Simulation summary

| Compound | Space group | System | Method | Remark | Result |
|---|---|---|---|---|---|
| bilayer of α-In2Se3-type Al2Se3 (fourfold side up) on α-In2Se3-type Al2Se3 (fourfold side down) midway between AbBcA BcAaB and AbBcA CaBbC stacking | - | stacking written from the bottom layer up, anion sites capitalized | LDA | not checked against measurements | energy relative to AbBcA BcAaB stacking 18.79 meV per unit cell; interlayer spacing between the facing atomic planes 3.266 Å |
| tetragonal NTi2 | P42/mnm | Br interstitial migration, ∥ [001] (fastest axis), P_HBr = P_H2 = 1 bar, dilute behavior assumed, formation of compound phases excluded | r²SCAN + harmonic transition-state theory | not checked against measurements; the small cell strains the saddle, raising its energy; one saddle of the network is mostly a move of host atoms, with an assumed prefactor; rough, as the barrier is comparable to kT | log10 of the permeability in atoms/(m s) (100 °C) -44.9; log10 of the permeability in atoms/(m s) (400 °C) -17.7; log10 of the permeability in atoms/(m s) (800 °C) -4.9 |
| one Ca atom on free-standing monolayer 1H-WSe2 with a vacancy of one W and all its six Se neighbours | - | - | r²SCAN+rVV10 | this method missed its lab check; the empty opening is metastable | binding energy (at its deepest site, against the free atom, positive if bound) 5.60 eV; energy relative to the free atom (at the transition state for passing through) -5.48 eV; energy relative to bulk Ca (at its deepest site) -3.37 eV; energy relative to bulk Ca (at the transition state for passing through) -3.24 eV; energy relative to an adatom on the pristine sheet (at its deepest site) -4.63 eV; energy relative to an adatom on the pristine sheet (at the transition state for passing through) -4.51 eV |
| near-interface Ga_Si in an a-SiO2/a-InGaZnO4 stack | - | 0.1 Å into the amorphous SiO2 from interface 1, at a site bonded to 4 O, Fermi level at the VBM of amorphous InGaZnO4, against α-Ga and Si | HISS | one site in one model; a hybrid's energy for a metal is a doubtful reference; not checked against measurements | formation energy (charge 0) 5.29 eV; formation energy (charge -1) 6.77 eV |
| amorphous InGaZnO_x (In/Ga/Zn molar ratio 1/4/1) | - | O atom (bonded to 1 In, 1 Ga and 1 Zn; 2.67 Å from the defect) at an O vacancy holding one H (charge -1; as H on metal; the missing O was bonded to 3 Ga; nearest metals Ga at 1.6 Å, Ga at 1.7 Å, Ga at 2.1 Å, Ga at 3.4 Å and Ga at 3.5 Å) | r2SCAN | such values missed their lab check; a learned potential made the glass; metals trap two of the electrons, and in HSE06 such forms are almost never as stable as charge +1 | quadrupole coupling C_Q of ¹⁷O 5.33 MHz; field-gradient asymmetry η 0.54 |
| a-In-Ga-O (cation ratio In:Ga = 2:1) | - | O atom (bonded to 1 In and 2 Ga; 3.13 Å from the defect) at interstitial H (charge -1; as H on metal; nearest metals In at 1.9 Å, In at 2.3 Å, Ga at 3.0 Å, Ga at 3.1 Å and In at 3.2 Å) | r2SCAN | such values missed their lab check; a learned potential made the glass; usually not the lowest form at this charge | quadrupole coupling C_Q of ¹⁷O 5.24 MHz; field-gradient asymmetry η 0.69 |
| OH⁻(aq) with N(CH3)4⁺(aq) cleaving the Si-Si bond of SiH2-Si on an edge of a ten-atom silicon cluster capped with H modelling a (100) surface | - | 3 additional explicit water molecules, 1 M preassociated etchant, associative pathway | r²SCAN-D4/SMD//B3LYP-D4 | this method missed its lab check; the change with temperature is unreliable | log10 of the Eyring rate per bond in s⁻¹ (80 °C, 1 mol/L of preassociated etchant) 4.6 |
| freestanding Hf0.5Zr0.5O2 membrane with (011) faces and 4 cation layers, derived from the polar oIII polymorph (Pca2_1) | - | polar axis along c, alternating Hf and Zr planes, 3 H2O adsorbed on each surface and 1 H⁺ transferred from the positive to the negative surface per 37 Å² cell | r²SCAN on r²SCAN+rVV10 geometries | not checked against measurements | surface energy (mean of both faces, relative to the crystal and free H2O at 0 K) -0.2 J/m²; energy relative to the bulk monoclinic (P21/c) phase and free H2O at 0 K -46.0 meV per cation |
| bare rutile SnO2(110) | - | ordered monolayer of the sulfonic acid C8H18O3S (R-SO3H → RSO3* + H*, R = octyl, H* on a surface anion), 3.11 molecules/nm², 2 per cell | BEEF-vdW on rev-vdW-DF2 geometries | not checked against measurements; sensitive to the slab's thickness | reaction energy per molecule (from the uncoated surface and the gas, negative if favourable) -2.69 eV |
| an N vacancy near the interface of Al2SiO5 on GaN(0001) | - | 0.8 Å into the GaN from interface 2, the N face, (000-1), of GaN against Al2SiO5, at a site bonded to 3 Ga + 1 Si, Fermi level at the VBM of GaN, against N2 molecules | r2SCAN | one site in one model; not checked against measurements | formation energy (charge -1) 6.16 eV; formation energy (charge -2) 9.65 eV |
| aqueous cleavage of the Si-H bond of SiH3-H by F⁻ with NH4⁺ | - | 3 additional explicit water molecules, 1 M preassociated etchant, associative pathway | B3LYP-D4/C-PCM | this method missed its lab check | Gibbs energy rise at 25 °C (between the two points that set ωB97M-V's barrier) 102.3 kJ/mol |
| β-Si3N4(0001) surface terminated with 6.0 NH2 and 6.0 NH per nm² | - | band of the N-H stretch of hydrogen-bonded NH2 bonded to Hf and Si (one mode per cell) at the reacting site after the step N-H* + HfCl4 → N-HfCl3* + HCl, computational cell 1.5 nm² in area | r²SCAN+rVV10 | such values missed their lab check in r2SCAN+rVV10; the product may have lower forms; rough for a hydrogen-bonded group | anharmonic wavenumber (Morse estimate) 3144 cm-1 |